crystal, symmetry, system, functional, result, experiment
zinc-blende SiGe, F-43m, -, PBEsol, theoretical band-gap energy 0.6 eV, "Si0.5Ge0.5 (alloy, amorphous): optical gap 1.45 eV (film, hydrogenated a-Si,Ge:H, about 50 at.% Ge, glow discharge, Tauc plot)"
LaYAl2O6, Imm2, -1.5% uniaxial strain along [001], PBEsol, "total energy per atom referenced to zero strain 2.663 meV/atom; uniaxial stress (+ tensile, − compressive) -5.222 GPa", -